DFT results

With transition-state theory on optB88-vdW//r²SCAN+rVV10, we obtain for the reaction [C4H9S]* + InMe3 → Me* + [C4H9S]InMe2 (InMe3 = trimethylindium) at a full inhibitor layer of butanethiol (bound by BuSH → C4H9S* + ½ H2; 5.6 per nm²), less one molecule per cell, on clean TiN(100) (at a gas pressure of 10 Pa, in a 1.78 nm² simulation cell) (remark: not checked against measurements; from a constrained structure, not a true saddle; in the adsorbed product the ligand only bridges to the surface; the products lie above the transition state; the reference layer relaxed to a lower form; the top may be a constrained point on the way into the layer; with estimated vibrations) a base-10 logarithm of the reverse rate coefficient in s⁻¹ at 250 °C of 12.4.
Calculations on the reaction MoO2Cl2 → MoO2Cl* + Cl* at a full inhibitor layer of (dimethylamino)trimethylsilane (bound by SiMe3(NMe2) → SiC5H14N* + ½ H2; 2.2 per nm²), less one molecule per cell, on bare Ru(10-10) slab (at a gas pressure of 10 Pa, in a 0.92 nm² simulation cell) with transition-state theory on optB88-vdW//r²SCAN+rVV10 (remark: not checked against measurements; its electronic state is in doubt; r2SCAN+rVV10's magnetism here may be an artefact; with estimated vibrations) yield a base-10 logarithm of the reverse rate coefficient in s⁻¹ at 400 °C of 9.7 and a log10 of the forward turnover frequency in s⁻¹ at 400 °C, neglecting the reverse reaction of 4.2.
With transition-state theory on rev-vdW-DF2//r²SCAN+rVV10, we obtain for the reaction [C4H9S]* + HfCl4 → Cl* + [C4H9S]HfCl3* at a full inhibitor layer of butanethiol (bound by BuSH + OH* → C4H9S* + H2O; 3.8 per nm²) on hydroxylated monoclinic HfO₂(-111) surface with 2.3 terminal and 2.3 bridging OH groups per nm² (at a gas pressure of 10 Pa, in a 1.31 nm² simulation cell) (remark: not checked against measurements; from a constrained structure, not a true saddle; in the adsorbed product the ligand only bridges to the surface; the top may be a constrained point on the way into the layer; the top of the way in, as none of the reaction's own was located; with estimated vibrations) a base-10 logarithm of the reverse rate coefficient in s⁻¹ at 250 °C of 1.9.
Calculations on the reaction Ru(tmm)(CO)3 → Ru(tmm)(CO)2* + CO* (Ru(tmm)(CO)3 = tricarbonyl(trimethylenemethane)ruthenium) at a full inhibitor layer of hexafluoroacetylacetone (enol) (bound by Hhfac → C5HO2F6* + ½ H2; 2.7 per nm²), less one molecule per cell, on bare Cu(111) (1.48 nm² cell, gas at 10 Pa) with transition-state theory on optB88-vdW//r²SCAN+rVV10 (remark: not checked against measurements; the inhibitors move aside, over an unknown barrier; with estimated vibrations) yield a base-10 logarithm of the reverse rate coefficient in s⁻¹ at 250 °C of 4.9 and a log10 of the forward turnover frequency in s⁻¹ at 250 °C, neglecting the reverse reaction of 1.4.
With transition-state theory on optB88-vdW//r²SCAN+rVV10, we obtain for the reaction C4H9S* + H2O → BuSH + OH* at a full inhibitor layer of butanethiol (bound by BuSH → C4H9S* + ½ H2; 6.1 per nm²) on bare W(110) slab (at a gas pressure of 10 Pa, in a 1.48 nm² simulation cell) (remark: r2SCAN+rVV10 missed its lab check on layers' densities and losses) a base-10 logarithm of the reverse rate coefficient in s⁻¹ at 250 °C of 11.5, an Arrhenius activation energy for desorption of the gaseous product at 250 °C of 1.19 eV, a log10 of the desorption rate constant of the gaseous product in s⁻¹ at 250 °C of 7.3 and a log10 of the probability of reaction per gas-surface collision at 250 °C of -11.8.
With transition-state theory on HSE06-D3(BJ)//r²SCAN+rVV10, we obtain for the reaction Ru(PhEt)(Et-chd) → Ru(PhEt)* + Et-chd (Ru(PhEt)(Et-chd) = (1-ethyl-1,4-cyclohexadiene)(ethylbenzene)ruthenium) on native oxide of Co metal (wurtzite CoO(0001) model, 5.7 bridging OH groups per nm²) (at a gas pressure of 10 Pa, in a 1.40 nm² simulation cell) (remark: r2SCAN+rVV10 missed its lab check on sticking probabilities; a lower path may exist) a base-10 logarithm of the reverse rate coefficient in s⁻¹ at 250 °C of 7.7 and a log10 of the probability of reaction per gas-surface collision at 250 °C of -9.9.
With transition-state theory on rev-vdW-DF2//r²SCAN+rVV10, we obtain for the reaction C8H18O3P* + H2 → OctPO3H2 + H* at a full inhibitor layer of octylphosphonic acid (bound by OctPO3H2 + NH2* → PC8H18O3* + NH3; 4.3 per nm²) on amorphous Si3N4 with 4.3 NH2 and 4.3 NH per nm² (1.16 nm² cell, gas at 10 Pa) (remark: r2SCAN+rVV10 missed its lab check on layers' densities and losses; its edge-sharing tetrahedra may be unusually reactive; one patch of a glass that a learned potential made; the slab has a lower form) a base-10 logarithm of the reverse rate coefficient in s⁻¹ at 250 °C of -0.7, an Arrhenius activation energy for desorption of the gaseous product at 250 °C of 2.01 eV, a log10 of the desorption rate constant of the gaseous product in s⁻¹ at 250 °C of 1.5 and a log10 of the probability of reaction per gas-surface collision at 250 °C of -26.4.
With transition-state theory on rev-vdW-DF2//r²SCAN+rVV10, we obtain for the reaction C4H7O* + H2O → butanal + OH* at a full inhibitor layer of butanal (bound by butanal → C4H7O* + ½ H2; 6.1 per nm²) on bare Co(0001) slab (at a gas pressure of 10 Pa, in a 1.47 nm² simulation cell) (remark: r2SCAN+rVV10 missed its lab check on layers' densities and losses; a higher saddle may lie on the way) a base-10 logarithm of the reverse rate coefficient in s⁻¹ at 250 °C of 9.5 and a log10 of the probability of reaction per gas-surface collision at 250 °C of -16.2.
Calculations on the reaction C8H17S* + H2 → OctSH + H* at a full inhibitor layer of 1-octanethiol (bound by OctSH → C8H17S* + ½ H2; 5.9 per nm²) on bare Mo(110) slab (at a gas pressure of 10 Pa, in a 1.54 nm² simulation cell) with transition-state theory on rev-vdW-DF2//r²SCAN+rVV10 (remark: r2SCAN+rVV10 missed its lab check on layers' densities and losses; a higher saddle may lie on the way) yield a base-10 logarithm of the reverse rate coefficient in s⁻¹ at 250 °C of 9.2 and a log10 of the probability of reaction per gas-surface collision at 250 °C of -20.1.